Calculated properties

| Formula | Space group | Case | Theory | Remark | Result |
|---|---|---|---|---|---|
| MgCdTe2 | Cm | - | r2SCAN and r2SCAN+rVV10 | signs depend on the cell's orientation | r11^ion 0.61 pm/V; r42^ion -0.53 pm/V; r23^ion -0.50 pm/V; r31^ion -0.30 pm/V; r53^ion -0.21 pm/V; r21^ion -0.23 pm/V |
| orthorhombic Cd2O3H3Cl | Pnma, No. 62 | - | r2SCAN | - | strongest IR peak position 3738 cm⁻¹; IR intensity of the most intense mode 483 km/mol; total integrated IR intensity 3051 km/mol; max. polar LO freq. 3765 cm⁻¹ |
| rhombohedral ZnNdPO | R-3m, No. 166 | hole carriers | HSE06 | - | Seebeck coefficient at 900 K and a carrier concentration of 1e+18 cm⁻³ 636 μV K⁻¹; Seebeck coefficient at 900 K and a carrier concentration of 1e+19 cm⁻³ 438 μV K⁻¹; Seebeck coefficient at 900 K and a carrier concentration of 1e+20 cm⁻³ 241 μV K⁻¹; Seebeck coefficient at 900 K and a carrier concentration of 1e+21 cm⁻³ 63 μV K⁻¹ |
| Cu2CdSnSe3S | Cm | electrons | r2SCAN + SOC | The undoped crystal's own electrons and holes change the coefficient by 10 μV/K or more up to 10¹⁸ per cm³ at 300 K, up to 10¹⁹ at 600 K and up to 10¹⁹ at 900 K, and the second set's often at heavier doping and lower temperature too. Those values hang on the gap, and on giving electrons and holes the same relaxation time. r2SCAN usually makes a gap too narrow. HSE06 gives these bands a gap of 0.71 eV | Seebeck coefficient at 900 K and a carrier concentration of 1e+18 cm⁻³ -58 μV K⁻¹; Seebeck coefficient at 900 K and a carrier concentration of 1e+19 cm⁻³ -83 μV K⁻¹; Seebeck coefficient at 900 K and a carrier concentration of 1e+20 cm⁻³ -102 μV K⁻¹ |
| orthorhombic Sr3SeS2 | Immm, No. 71 | hole carriers | r2SCAN + SOC | - | Seebeck coefficient at 300 K and a carrier concentration of 1e+18 cm⁻³ 503 μV K⁻¹; Seebeck coefficient at 300 K and a carrier concentration of 1e+19 cm⁻³ 311 μV K⁻¹; Seebeck coefficient at 300 K and a carrier concentration of 1e+20 cm⁻³ 147 μV K⁻¹; Seebeck coefficient at 300 K and a carrier concentration of 1e+21 cm⁻³ 55 μV K⁻¹ |
| rhombohedral ZrMgN2 | R-3m, No. 166 | hole carriers | r2SCAN + SOC | - | peak τ-scaled power factor σS²/τ at 300 K 20 ×10¹⁰ W/(m K² s); peak τ-scaled power factor σS²/τ at 600 K 50 ×10¹⁰ W/(m K² s); peak τ-scaled power factor σS²/τ at 900 K 87 ×10¹⁰ W/(m K² s) |
| Ca3Hf2ZrN6 | C2/m | at 300 K | r2SCAN | - | phonon frequency below which 50% of the heat is carried for a grain size of 100 nm 129 cm⁻¹; phonon frequency below which 90% of the heat is carried for a grain size of 100 nm 341 cm⁻¹ |
| tetragonal Ca5As3F | I4/mcm, No. 140 | electron transport | r2SCAN + SOC | - | Seebeck coefficient at 900 K and a carrier concentration of 1e+18 cm⁻³ -682 μV K⁻¹; Seebeck coefficient at 900 K and a carrier concentration of 1e+19 cm⁻³ -488 μV K⁻¹; Seebeck coefficient at 900 K and a carrier concentration of 1e+20 cm⁻³ -293 μV K⁻¹; Seebeck coefficient at 900 K and a carrier concentration of 1e+21 cm⁻³ -119 μV K⁻¹ |
| tetragonal Ga2BaSe4 | I422, No. 97 | - | r2SCAN and r2SCAN+rVV10 | signs depend on the cell's orientation | Pockels coefficient r41 -0.27 pm/V |
| Ni3P | Cmcm | - | r2SCAN | - | square root of the per-axis mean-square displacement (MSD) of Ni at 0 K 0.041 Å; square root of the per-axis mean-square displacement (MSD) of P at 0 K 0.043 Å |
| tetragonal MgSrAsF | P4/nmm, No. 129 | - | r2SCAN | - | vibrational Helmholtz free energy at 50 K 35 meV/atom; vibrational Helmholtz free energy at 100 K 32 meV/atom; vibrational Helmholtz free energy at 200 K 15 meV/atom; vibrational Helmholtz free energy at 298 K -12 meV/atom; vibrational Helmholtz free energy at 600 K -138 meV/atom; vibrational Helmholtz free energy at 1000 K -363 meV/atom |
| rhombohedral WTe2 | R3m, No. 160 | at 300 K | r2SCAN+rVV10 | - | lattice contribution to the thermal conductivity parallel to a 27 W m⁻¹ K⁻¹; κ_L along b 27 W m⁻¹ K⁻¹; κ_ph ∥ c 1.8 W m⁻¹ K⁻¹ |